{"compound": "Ag4Al", "space_group": "I4/m", "method": "r2SCAN", "energy of formation [eV/atom]": -0.03}
{"compound": "Nb8Se3S", "space_group": "I4mm", "method": "GFN1-xTB (tight binding)", "remark": "doubtful: it relaxed to a cell whose proportions differ from the given one's by over 8%", "calculated band gap [eV]": 0.00}
{"compound": "titanium nickel silicide TiNiSi", "space_group": "#189", "system": "neutral Si vacancy (V_Si) (next to 6 Ni and 3 Ti), 27-site supercell, all Δμ = 0 relative to the elemental phases", "method": "r2SCAN", "defect formation energy [eV]": 2.61}
{"compound": "Y-Pt-Sn compound Y2Pt2Sn3", "space_group": "#2", "method": "r2SCAN", "volume [Å³/atom]": 22.5}
{"compound": "Zr-Nb-Ni compound Zr4Nb4Ni", "space_group": "#139", "method": "PET-OMat-S (machine-learned potential)", "elastic constant C44 [GPa]": 6.00, "highest zone-centre vibration of the computed cell [cm⁻¹]": 191.2, "Poisson's ratio (Hill average)": 0.462, "longitudinal speed of sound in a polycrystal [km/s]": 4.117, "transverse speed of sound in a polycrystal [km/s]": 1.094, "elastic Debye temperature [K]": 138.6}
{"compound": "Ru-Pd compound Ru3Pd4", "space_group": "#12", "method": "LDA", "remark": "doubtful: it includes the strain energy of another functional's geometry", "energy of formation [eV/atom]": 0.15}
{"compound": "Sc-Rh-Al-Sn compound Sc3RhAl3Sn2", "system": "(10-10)-oriented film, around 12 Å in thickness, indices relative to the ordered structure's axes, outermost Sc exchanged for Zr", "method": "HSE06", "calculated band gap [eV]": 0.00}
{"compound": "Sn2SiTe2SeS", "space_group": "#8", "method": "r2SCAN", "calculated band gap [eV]": 0.65}